HISS+SOC run on (100) Ag3LiCl4 surface (space group No. 121), 11.6 Å thick film finished: ionization potential = 8.70 eV
r2SCAN run on ScSr2SbO6, (010) surface slab, roughly 11 Å in thickness, outermost O sites occupied by Se finished: ionization potential = 6.17 eV
optB88-vdW run on (001) barium silicofluoride surface (space group No. 225), 12.8 Å thick film finished: ionization potential = 8.31 eV
WC run on ScSH (space group P-6m2), (11-20) surface, 5.2 Å film finished: ionization potential = 4.50 eV
HSE06 run on (10-10) lithium chloride surface (space group No. 194), 12.3 Å thick film finished: ionization potential = 8.49 eV
HISS run on (010) σ-nickel diphosphate surface, 9.8 Å thick film (remark: not the ground state) finished: ionization potential = 9.00 eV
HSE06 run on (001) Ge3Si2 surface (space group No. 141), 13.9 Å layer with hydrogen surface passivation finished: ionization potential = 4.98 eV
HSE06 run on CdC4N2H4Cl2 (space group C2/m), (100) surface, 17.3 Å film finished: ionization potential = 7.33 eV
PBEsol run on Sr2ZrTiO6 (space group I4/m), (100) surface, 11.2 Å film finished: ionization potential = 6.18 eV
r2SCAN run on LaOAt, sheet finished: ionization potential = 6.26 eV
LDA run on Ge4SSe3 (space group No. 11), freestanding sheet, thickness of 2 layers finished: ionization potential = 5.03 eV
HISS run on In3Ga2P3Sb2 (space group Cm), (010) surface, 4.2 Å film finished: ionization potential = 5.80 eV
r2SCAN run on ZnBi2F12, O substituting for F (site 2 of 6) in a sheet, 8.33% O finished: ionization potential = 10.22 eV
HSE06 run on (11-20) AuSrP surface (space group No. 187), 6.4 Å thick film finished: ionization potential = 4.08 eV
TM run on (010) Sn5CdSe6 surface (space group No. 12), 18.8 Å thick film finished: ionization potential = 4.36 eV
r²SCAN+rVV10 run on (100) SnCdNaKS4 surface (space group No. 82), 17.4 Å thick film finished: ionization potential = 6.41 eV
GAM run on (001) orthorhombic perovskite GaYO3 surface, 10.5 Å thick film finished: ionization potential = 5.99 eV
HISS+SOC run on AuYSrSe3, (010) surface slab, roughly 8 angstroms thick, using the ordered phase's crystallographic axes, outermost selenium atoms replaced by tellurium finished: ionization potential = 5.77 eV
HSEsol run on Mg2BrI3 (space group No. 6), freestanding sheet, 1-layer-thick film finished: ionization potential = 7.02 eV
PBEsol run on Mg3Se2Te (space group Cc), (010) surface, 13.0 Å film finished: ionization potential = 6.12 eV
r²SCAN+D4 run on (010) RbCsHOCl surface (space group No. 8), 10.8 Å thick film finished: ionization potential = 4.06 eV
HSE06 run on (100) Sr3NaSb2H surface (space group No. 71), 4.7 Å thick film finished: ionization potential = 2.81 eV
r2SCAN run on (11-20) MnNaCs2H6 surface (space group No. 164), 9.3 Å thick film finished: ionization potential = 1.78 eV
rev-vdW-DF2 run on Li2GeF6 (space group P42/mnm), (101) surface, 8.1 Å film finished: ionization potential = 9.16 eV
HSE06 run on Cu2HgGeS3Te (space group Cm), (010) surface, 11.9 Å film finished: ionization potential = 6.10 eV
TM run on SnZrS4 (space group No. 8), freestanding sheet, 1-layer-thick film finished: ionization potential = 6.64 eV
HSE06 run on (11-20) Ga5N2P2Sb surface (space group No. 160), 3.6 Å thick film (remark: doubtful: this k-mesh is coarse for a metal) finished: ionization potential = 5.76 eV
HSE06 run on (100) In5P2As3 surface (space group No. 119), 4.2 Å thick film finished: ionization potential = 5.53 eV
optB86b-vdW run on (100) WTi2CaO8 surface (space group No. 12), 3.5 Å thick film finished: ionization potential = 5.14 eV
PBEsol run on (11-20) BaSbAsO6 surface (space group No. 149), 7.7 Å thick film finished: ionization potential = 6.95 eV
HSE06+D3(BJ) run on SbSe (space group No. 12), freestanding sheet, 1-layer-thick film finished: ionization potential = 4.89 eV
HSE06+D3(BJ) run on uranyl metaborate (space group No. 15), freestanding sheet, 1-layer-thick film finished: ionization potential = 9.27 eV